Calculated properties

Calculations on orthorhombic Sn5Si2C [Cmm2, #35] with DFT (PBEsol) yield an energy of formation of 0.37 eV per atom.

Calculations on orthorhombic Hg2SeTe [Pmn2_1, #31] (on the lattice of Cd2SeTe) with MN12-SX yield a calculated band gap of 0.00 eV.

Calculations on KBe2BO3F2 [R32] (-2.25% biaxial strain in the (10-10) plane) with r2SCAN+D3(BJ) yield a mean electronic relative permittivity of 2.178 and a long-wavelength refractive index (mean over directions) of 1.476. In the lab, unstrained KBe2BO3F2 (R32) shows a refractive index of 1.487 (at 400 nm, in the basal plane).

Calculations on orthorhombic Cs2VI3F [Immm, #71] (+1% uniaxial strain along [010]) with PET-OMat-S (machine-learned potential) yield a volume of 38.9 Å³ per atom.